Simulation summary

Crystal, Case, Functional, Clamped-ion term e33^(0) [C/m2], Internal-strain term of e33 [C/m2], Clamped-ion C33 [GPa]
"tin-doped ZrO2 in the polar Pca2_1 phase, Sn on 6.25% of cation sites", "(001) film, +2% biaxial strain, Zr30Sn2O64 SQS cell, single domain, axis 1 = long axis, axis 3 ∥ P (fluorite reference)", r2SCAN+rVV10, 0.58, -3.00, 407
Sr-Zr co-doped wurtzite GaN with 8.33% Sr and 8.33% Zr on the cation sites, "σ = 0, monodomain, single SQS configuration, Ga40Sr4Zr4N48", r2SCAN+rVV10, -0.87, 1.79, 394
polar orthorhombic (Pca21) HfO2 with Sr on 3.12% of the cation sites and Nb on 6.25% of the cation sites, "stress-free, one quasi-random Hf29Nb2SrO64 cell, single domain, axis 1 the long one and 3 along the polarization as counted from fluorite", r2SCAN+rVV10, 0.62, -2.04, 446
polar Pca2₁ phase of ZrO2 with 12.5 cat.% Sc and 6.25 cat.% W, "zero stress, single Zr26Sc4W2O64 SQS, single domain, axis 1 ∥ long axis, axis 3 ∥ P (fluorite reference)", r2SCAN+rVV10, 0.64, -2.54, 429